Relaxed structures from a DFT study of these cases:
- a layer of atomic N on the Si-terminated C49-TiSi2(021) surface; axes a < c < b, 9.8 N atoms/nm²
- subsurface interstitial N under the Si-terminated C49-TiSi2(021) surface; axes a < c < b
- inward diffusion of N at the Si-terminated C49-TiSi2(021) surface; axes a < c < b
- outward diffusion of N at the Si-terminated C49-TiSi2(021) surface; axes a < c < b
- the transition state for diffusion of N into the Si-terminated C49-TiSi2(021) surface; axes a < c < b

They can include metastable forms, forms that only their symmetry keeps from distorting, and reference structures, such as a clean host or a free molecule. Many lattices were held, and may come from another functional. Learned potentials proposed many of the starting structures, and made any amorphous part.

A slab (8 N, 48 Si and 24 Ti atoms), relaxed in rev-vdW-DF2 with the first 24 atoms held:
80
Lattice="9.3262 0 0 -3.2944 8.7249 0 0 0 25.3" pbc="T T F"
Si 5.663 0.383 5.5
Si 7.674 3.291 5.5
Si 0.358 6.2 5.5
Si 3.088 2.163 5.871
Si 5.099 5.072 5.871
Si -2.217 7.98 5.871
Ti 8.273 0.728 6.526
Ti 0.958 3.636 6.526
Ti 2.968 6.545 6.526
Ti 5.544 2.615 6.798
Ti -1.771 5.523 6.798
Ti 0.239 8.431 6.798
Si 1.403 1.179 7.454
Si 3.414 4.087 7.454
Si 5.425 6.996 7.454
Si 6.144 0.051 7.824
Si 8.154 2.959 7.824
Si 0.839 5.868 7.824
Si 4.296 1.328 8.66
Si 6.307 4.237 8.66
Si -1.009 7.145 8.66
Si 9.037 0.2 9.031
Si 1.721 3.109 9.031
Si 3.732 6.017 9.031
Ti 6.91 1.665 9.702
Ti -0.402 4.581 9.699
Ti 1.606 7.489 9.702
Ti 2.172 0.649 9.999
Ti 4.187 3.549 10.003
Ti 6.198 6.462 10.005
Si 0.033 2.124 10.647
Si 2.056 5.03 10.637
Si 4.065 7.938 10.639
Si 4.768 0.99 10.994
Si 6.792 3.897 10.988
Si -0.523 6.824 10.991
Si 2.921 2.262 11.837
Si -2.37 8.103 11.838
Si 4.959 5.165 11.851
Si 7.654 1.146 12.24
Si 0.361 4.067 12.218
Si 2.374 6.951 12.22
Ti 5.541 2.594 12.846
Ti -1.748 5.534 12.828
Ti 0.245 8.426 12.876
Ti 2.815 4.494 13.122
Ti 4.837 7.406 13.137
Ti 0.777 1.597 13.18
Si 8.007 3.121 13.832
Si 5.983 0.123 13.893
Si 0.703 5.99 13.859
Si 3.358 1.922 14.152
Si 5.522 4.792 14.172
Si -1.898 7.754 14.152
Si 3.681 6.057 15.006
Si 8.859 0.258 15.083
Si 1.558 3.199 15.072
Si 6.408 2.054 15.329
Si -1.021 5.062 15.383
Si 0.995 7.927 15.456
Ti 4.044 3.624 15.848
Ti 6.168 6.494 15.99
Ti 2.114 0.525 16.095
Ti -0.636 2.627 16.439
Ti 1.59 5.536 16.407
Ti 3.491 8.052 16.512
N 5.26 2.368 16.59
N -1.961 7.713 17.345
Si 4.896 0.881 17.384
Si -0.789 6.435 17.509
N 0.785 1.632 17.615
Si 9.285 0.047 17.714
N 2.779 3.989 17.721
N 2.805 6.681 17.733
N 5.461 5.238 17.778
Si 2.309 2.351 17.855
N 7.704 3.13 17.892
Si 7.045 4.651 17.857
Si 3.804 5.352 17.912
N 3.309 1.014 17.982

A slab (8 N, 48 Si and 24 Ti atoms), relaxed in rev-vdW-DF2 with the first 24 atoms held:
80
Lattice="9.3262 0 0 -3.2944 8.7249 0 0 0 25.3" pbc="T T F"
Si 5.663 0.383 5.5
Si 7.674 3.291 5.5
Si 0.358 6.2 5.5
Si 3.088 2.163 5.871
Si 5.099 5.072 5.871
Si -2.217 7.98 5.871
Ti 8.273 0.728 6.526
Ti 0.958 3.636 6.526
Ti 2.968 6.545 6.526
Ti 5.544 2.615 6.798
Ti -1.771 5.523 6.798
Ti 0.239 8.431 6.798
Si 1.403 1.179 7.454
Si 3.414 4.087 7.454
Si 5.425 6.996 7.454
Si 6.144 0.051 7.824
Si 8.154 2.959 7.824
Si 0.839 5.868 7.824
Si 4.296 1.328 8.66
Si 6.307 4.237 8.66
Si -1.009 7.145 8.66
Si 9.037 0.2 9.031
Si 1.721 3.109 9.031
Si 3.732 6.017 9.031
Ti 6.943 1.645 9.736
Ti -0.404 4.584 9.686
Ti 1.599 7.485 9.684
Ti 2.158 0.648 10.045
Ti 4.188 3.547 9.981
Ti 6.191 6.476 10.046
Si 0.062 2.157 10.622
Si 2.05 5.035 10.616
Si 4.039 7.903 10.617
Si 4.782 0.998 10.985
Si 6.789 3.89 10.98
Si -0.518 6.808 10.974
Si 2.986 2.301 11.855
Si 4.945 5.091 11.86
Si -2.353 8.081 11.996
Si 7.627 1.186 12.213
Si 0.327 4.131 12.201
Si 2.31 6.992 12.215
Ti -1.809 5.548 12.817
Ti 0.21 8.456 12.814
Ti 5.585 2.583 12.871
N 8.975 0.246 13.05
Ti 2.801 4.522 13.132
Ti 0.892 1.833 13.21
Ti 4.678 7.21 13.163
Si 7.975 3.126 13.827
Si 5.927 0.141 13.905
Si 0.681 5.983 13.856
Si 3.474 1.936 14.192
Si 5.457 4.736 14.232
Si -1.536 7.538 14.352
Si 8.966 0.183 14.95
Si 1.69 3.291 15.144
Si 3.662 5.974 15.127
Si -1.016 5.06 15.393
Si 0.903 7.935 15.439
Si 6.33 2.205 15.731
Ti 6.171 6.521 15.937
Ti 2.126 0.669 16.024
Ti 4.067 3.509 16.117
Ti -0.491 2.459 16.177
Ti 3.527 8.23 16.346
Ti 1.519 5.628 16.459
Si 4.805 0.905 17.088
N 7.227 3.075 17.086
N -1.975 7.75 17.396
N 3.48 1.83 17.571
N 5.157 4.947 17.643
Si -0.907 6.362 17.561
N 0.706 1.672 17.682
Si 2.048 2.705 17.666
N 2.818 6.898 17.659
Si 9.271 0.053 17.812
Si 6.817 4.576 17.786
N 2.352 4.324 17.996
Si 3.61 5.487 18.044

A slab (8 N, 48 Si and 24 Ti atoms), relaxed in rev-vdW-DF2 with the first 24 atoms held:
80
Lattice="9.3262 0 0 -3.2944 8.7249 0 0 0 25.3" pbc="T T F"
Si 5.663 0.383 5.5
Si 7.674 3.291 5.5
Si 0.358 6.2 5.5
Si 3.088 2.163 5.871
Si 5.099 5.072 5.871
Si -2.217 7.98 5.871
Ti 8.273 0.728 6.526
Ti 0.958 3.636 6.526
Ti 2.968 6.545 6.526
Ti 5.544 2.615 6.798
Ti -1.771 5.523 6.798
Ti 0.239 8.431 6.798
Si 1.403 1.179 7.454
Si 3.414 4.087 7.454
Si 5.425 6.996 7.454
Si 6.144 0.051 7.824
Si 8.154 2.959 7.824
Si 0.839 5.868 7.824
Si 4.296 1.328 8.66
Si 6.307 4.237 8.66
Si -1.009 7.145 8.66
Si 9.037 0.2 9.031
Si 1.721 3.109 9.031
Si 3.732 6.017 9.031
Ti 6.914 1.667 9.707
Ti -0.389 4.578 9.704
Ti 1.605 7.473 9.699
Ti 2.169 0.64 9.995
Ti 4.194 3.56 10.017
Ti 6.195 6.465 10.015
Si 0.038 2.121 10.646
Si 4.061 7.926 10.64
Si 2.065 5.03 10.661
Si 4.759 0.952 10.962
Si 6.802 3.941 10.963
Si -0.537 6.813 11.003
Si 2.905 2.238 11.823
Si 5.01 5.184 11.932
Si -2.364 8.108 11.859
Si 7.66 1.151 12.248
Si 0.339 4.046 12.256
Si 2.388 6.992 12.265
Ti 5.515 2.617 12.672
Ti -1.784 5.504 12.877
Ti 0.243 8.442 12.852
Ti 0.802 1.609 13.205
Ti 2.822 4.483 13.191
Ti 4.842 7.433 13.153
Si 0.702 5.968 13.847
Si 5.982 0.196 13.897
Si 7.946 3.011 13.896
Si 3.436 1.861 14.229
N 4.404 3.366 14.248
Si -1.854 7.74 14.179
Si 5.903 4.339 14.607
Si 3.83 6.054 15.04
Si 8.939 0.239 15.098
Si 1.609 3.215 15.146
Si -0.919 5.018 15.424
Si 0.926 7.911 15.419
Ti 6.22 6.46 15.972
Ti 2.142 0.656 16.074
Si 6.42 2.355 16.134
Ti -0.458 2.488 16.349
Ti 4.046 3.601 16.295
Ti 1.698 5.636 16.444
Ti 3.541 8.231 16.398
Si 4.769 0.895 16.999
N -1.868 7.745 17.425
N 7.343 3.056 17.493
Si -0.834 6.343 17.547
N 2.901 6.809 17.564
N 3.538 1.812 17.696
N 5.17 4.992 17.676
N 0.74 1.621 17.804
Si 2.089 2.632 17.824
Si 6.028 8.706 17.766
N 2.435 4.283 17.881
Si 6.836 4.628 17.92
Si 3.645 5.508 18.426

A slab (8 N, 48 Si and 24 Ti atoms), relaxed in rev-vdW-DF2 with the first 24 atoms held:
80
Lattice="9.3262 0 0 -3.2944 8.7249 0 0 0 25.3" pbc="T T F"
Si 5.663 0.383 5.5
Si 7.674 3.291 5.5
Si 0.358 6.2 5.5
Si 3.088 2.163 5.871
Si 5.099 5.072 5.871
Si -2.217 7.98 5.871
Ti 8.273 0.728 6.526
Ti 0.958 3.636 6.526
Ti 2.968 6.545 6.526
Ti 5.544 2.615 6.798
Ti -1.771 5.523 6.798
Ti 0.239 8.431 6.798
Si 1.403 1.179 7.454
Si 3.414 4.087 7.454
Si 5.425 6.996 7.454
Si 6.144 0.051 7.824
Si 8.154 2.959 7.824
Si 0.839 5.868 7.824
Si 4.296 1.328 8.66
Si 6.307 4.237 8.66
Si -1.009 7.145 8.66
Si 9.037 0.2 9.031
Si 1.721 3.109 9.031
Si 3.732 6.017 9.031
Ti 6.909 1.66 9.701
Ti -0.395 4.578 9.709
Ti 1.611 7.486 9.698
Ti 2.167 0.655 10.014
Ti 4.187 3.542 10.002
Ti 6.194 6.472 10
Si 2.06 5.03 10.646
Si 4.058 7.934 10.637
Si 0.032 2.114 10.654
Si 4.762 0.989 11.001
Si 6.808 3.873 10.98
Si -0.536 6.836 10.98
Si 4.997 5.137 11.819
Si 2.911 2.301 11.855
Si -2.383 8.105 11.863
Si 7.653 1.112 12.24
Si 0.364 4.059 12.231
Si 2.341 6.988 12.212
Ti -1.761 5.554 12.79
Ti 5.555 2.57 12.874
Ti 0.22 8.413 12.853
Ti 4.804 7.325 13.134
Ti 0.772 1.603 13.209
Ti 2.904 4.589 13.194
Si 7.974 3.051 13.814
Si 0.656 5.961 13.816
Si 5.979 0.055 13.957
Si 3.446 1.9 14.139
Si 5.645 4.72 14.174
Si -1.924 7.784 14.195
N 4.238 5.753 14.667
Si 1.675 3.262 15.046
Si 8.694 0.242 15.135
Si -1.115 5.054 15.295
Si 0.81 7.843 15.457
Si 6.342 2.097 15.598
Si 3.151 6.785 15.612
Ti 4.141 3.585 15.899
Ti 5.986 6.531 15.896
Ti 2.132 0.744 16.004
Ti -0.507 2.57 16.243
Ti 1.202 5.377 16.429
Si 4.725 0.96 17.014
N 7.097 2.912 17.123
N 3.565 2.139 17.435
N 4.999 4.941 17.395
N -1.932 7.775 17.397
Si -1.057 6.274 17.467
Ti 3.705 8.483 17.545
Si 2.089 2.942 17.604
Si 6.651 4.512 17.604
N 0.85 1.79 17.712
Si 0.156 0.198 17.862
Si 3.528 5.692 17.905
N 2.204 4.572 18.069
N 3.57 7.155 18.731

A slab (8 N, 48 Si and 24 Ti atoms), relaxed in rev-vdW-DF2 with the first 24 atoms held:
80
Lattice="9.3262 0 0 -3.2944 8.7249 0 0 0 25.3" pbc="T T F"
Si 5.663 0.383 5.5
Si 7.674 3.291 5.5
Si 0.358 6.2 5.5
Si 3.088 2.163 5.871
Si 5.099 5.072 5.871
Si -2.217 7.98 5.871
Ti 8.273 0.728 6.526
Ti 0.958 3.636 6.526
Ti 2.968 6.545 6.526
Ti 5.544 2.615 6.798
Ti -1.771 5.523 6.798
Ti 0.239 8.431 6.798
Si 1.403 1.179 7.454
Si 3.414 4.087 7.454
Si 5.425 6.996 7.454
Si 6.144 0.051 7.824
Si 8.154 2.959 7.824
Si 0.839 5.868 7.824
Si 4.296 1.328 8.66
Si 6.307 4.237 8.66
Si -1.009 7.145 8.66
Si 9.037 0.2 9.031
Si 1.721 3.109 9.031
Si 3.732 6.017 9.031
Ti 6.881 1.667 9.742
Ti -0.374 4.557 9.693
Ti 1.595 7.52 9.743
Ti 2.176 0.638 10.022
Ti 4.204 3.55 10.027
Ti 6.186 6.468 9.995
Si 0.025 2.103 10.641
Si 2.055 5.031 10.628
Si 4.054 7.94 10.642
Si 6.825 3.959 10.948
Si -0.562 6.768 10.96
Si 4.692 1.055 11.081
Si 2.697 2.426 11.708
Si 4.994 5.19 11.897
Si -2.379 8.062 11.863
Si 7.697 1.151 12.248
Si 0.362 4.026 12.223
Si 2.375 6.911 12.226
Ti 5.689 2.775 12.808
Ti -1.747 5.505 12.858
Ti 0.172 8.219 12.856
N 4.746 1.05 13.107
Ti 0.827 1.581 13.212
Ti 2.856 4.476 13.163
Ti 4.795 7.426 13.16
Si 0.694 5.869 13.843
Si 8.016 3.043 13.872
Si 2.682 8.72 13.965
Si 3.421 1.936 14.077
Si -1.904 7.699 14.186
Si 5.538 4.782 14.284
Si 8.896 0.245 15.089
Si 1.642 3.25 15.103
Si 3.682 6.018 15.073
Si -1.004 5.037 15.412
Si 0.843 7.788 15.454
Si 6.395 2.305 15.815
Ti 2.115 0.621 15.992
Ti 4.069 3.508 16.049
Ti 6.184 6.516 16.016
Ti -0.456 2.512 16.273
Ti 1.516 5.541 16.425
Ti 3.491 8.161 16.432
Si 4.765 0.908 16.812
N 7.251 3.051 17.225
N -1.854 7.755 17.425
N 3.538 1.798 17.523
Si -0.838 6.336 17.529
Si 2.102 2.66 17.635
N 5.21 4.987 17.627
N 0.753 1.651 17.731
N 2.815 6.902 17.744
Si 0.019 0.017 17.774
N 2.445 4.282 17.902
Si 6.854 4.575 17.9
Si 3.652 5.491 18.013

A slab (8 N, 48 Si and 24 Ti atoms), relaxed in rev-vdW-DF2 with the first 24 atoms held:
80
Lattice="9.3262 0 0 -3.2944 8.7249 0 0 0 25.3" pbc="T T F"
Si 5.663 0.383 5.5
Si 7.674 3.291 5.5
Si 0.358 6.2 5.5
Si 3.088 2.163 5.871
Si 5.099 5.072 5.871
Si -2.217 7.98 5.871
Ti 8.273 0.728 6.526
Ti 0.958 3.636 6.526
Ti 2.968 6.545 6.526
Ti 5.544 2.615 6.798
Ti -1.771 5.523 6.798
Ti 0.239 8.431 6.798
Si 1.403 1.179 7.454
Si 3.414 4.087 7.454
Si 5.425 6.996 7.454
Si 6.144 0.051 7.824
Si 8.154 2.959 7.824
Si 0.839 5.868 7.824
Si 4.296 1.328 8.66
Si 6.307 4.237 8.66
Si -1.009 7.145 8.66
Si 9.037 0.2 9.031
Si 1.721 3.109 9.031
Si 3.732 6.017 9.031
Ti 6.913 1.669 9.705
Ti -0.407 4.574 9.7
Ti 1.609 7.492 9.697
Ti 2.178 0.651 9.991
Ti 4.194 3.556 10.011
Ti 6.188 6.45 10.007
Si 0.033 2.116 10.626
Si 2.057 5.033 10.63
Si 4.066 7.937 10.644
Si 4.796 1 11.005
Si 6.777 3.895 11
Si -0.534 6.81 10.981
Si 2.946 2.27 11.839
Si -2.39 8.098 11.796
Si 4.974 5.15 11.911
Si 7.649 1.139 12.249
Si 0.346 4.057 12.208
Si 2.379 6.976 12.219
Ti -1.787 5.544 12.85
Ti 0.241 8.412 12.806
Ti 5.56 2.621 12.929
Ti 0.819 1.612 13.123
Ti 2.821 4.489 13.128
Ti 4.809 7.394 13.155
Si 8.008 3.068 13.795
Si 0.689 5.956 13.789
Si 5.963 0.113 13.926
Si -1.918 7.816 14.077
Si 3.43 1.87 14.155
Si 5.495 4.838 14.332
Si 8.8 0.361 14.942
Si 3.583 5.99 15.032
Si 1.652 3.206 15.073
Si -0.989 5.083 15.303
Si 0.844 7.845 15.376
Si 6.296 2.142 15.618
Ti 2.041 0.607 15.976
Ti 6.154 6.872 16.04
Ti 4.043 3.402 16.067
Ti -0.537 2.54 16.225
Ti 1.433 5.457 16.433
Ti 3.34 7.918 16.636
Si 4.732 0.863 16.968
N 7.095 3.118 16.967
N -1.643 7.737 17.265
N 5.06 7.851 17.422
N 3.409 1.759 17.516
Si 6.415 4.622 17.465
Si -0.98 6.134 17.549
N 0.642 1.513 17.62
Si 1.961 2.565 17.72
N 2.556 6.633 17.802
N 4.787 4.455 17.934
N 1.955 4.167 18.174
Si 3.315 5.193 18.24
Si -2.91 8.57 18.254

A slab (8 N, 48 Si and 24 Ti atoms), relaxed in rev-vdW-DF2 with the first 24 atoms held:
80
Lattice="9.3262 0 0 -3.2944 8.7249 0 0 0 25.3" pbc="T T F"
Si 5.663 0.383 5.5
Si 7.674 3.291 5.5
Si 0.358 6.2 5.5
Si 3.088 2.163 5.871
Si 5.099 5.072 5.871
Si -2.217 7.98 5.871
Ti 8.273 0.728 6.526
Ti 0.958 3.636 6.526
Ti 2.968 6.545 6.526
Ti 5.544 2.615 6.798
Ti -1.771 5.523 6.798
Ti 0.239 8.431 6.798
Si 1.403 1.179 7.454
Si 3.414 4.087 7.454
Si 5.425 6.996 7.454
Si 6.144 0.051 7.824
Si 8.154 2.959 7.824
Si 0.839 5.868 7.824
Si 4.296 1.328 8.66
Si 6.307 4.237 8.66
Si -1.009 7.145 8.66
Si 9.037 0.2 9.031
Si 1.721 3.109 9.031
Si 3.732 6.017 9.031
Ti 6.916 1.667 9.707
Ti -0.404 4.571 9.7
Ti 1.609 7.491 9.693
Ti 2.174 0.652 10.01
Ti 4.186 3.556 10.018
Ti 6.191 6.454 10.004
Si 0.039 2.116 10.638
Si 2.051 5.032 10.633
Si 4.069 7.935 10.633
Si 4.782 1.004 10.987
Si 6.787 3.89 10.992
Si -0.527 6.801 10.976
Si -2.38 8.088 11.818
Si 2.946 2.265 11.878
Si 4.977 5.159 11.893
Si 7.659 1.145 12.241
Si 0.352 4.047 12.216
Si 2.382 6.983 12.215
Ti -1.77 5.527 12.819
Ti 0.236 8.412 12.794
Ti 5.57 2.609 12.892
Ti 2.833 4.519 13.123
Ti 0.788 1.583 13.167
Ti 4.828 7.402 13.153
Si 0.694 5.973 13.792
Si 5.981 0.152 13.854
Si 7.991 3.031 13.864
Si -1.874 7.756 14.109
Si 3.518 1.825 14.18
Si 5.512 4.757 14.278
Si 1.685 3.222 14.935
Si 8.868 0.291 15.069
Si 3.691 6.021 15.062
Si -1.022 5.074 15.261
Si 0.913 7.937 15.332
Si 6.339 2.108 15.736
Ti 6.215 6.623 15.923
Ti 2.128 0.603 15.993
Ti 3.966 3.422 16.073
Ti -0.332 2.6 16.314
Ti 3.372 8.167 16.317
Ti 1.523 5.595 16.455
N 1.624 3.626 16.738
N 7.237 2.95 17.098
Si 4.778 0.878 17.168
N 3.348 1.783 17.35
N -1.604 7.646 17.38
Si -0.908 6.067 17.516
Si 6.641 4.466 17.574
N 0.65 1.426 17.7
Si 4.115 6.066 17.745
Si -3.012 8.518 17.711
N 4.954 4.594 17.798
N 2.494 6.475 17.784
N 4.953 7.557 17.783
Si 1.986 2.558 18.244
